Simulation summary

The reaction ZrI2* + 2 F* → Zr vacancy + ZrF2I2(g) at a top Zr atom (originally bonded to 6 F; already out on the surface, 6.4 Å from its lattice site) on fluorinated monoclinic ZrO$_2$($\bar{1}$11) surface at a F coverage of 18.0 nm⁻² (with surface reconstruction, 1.33 nm² surface cell) was studied in HSE06-D3(BJ)//r2SCAN+rVV10 (remark: not checked against measurements; a state may be metastable; the surface has many rebuilt forms, and lower ones may exist; the surface is metastable, as it has a lower form), where its desorption energy of the etch product equals 2.53 eV.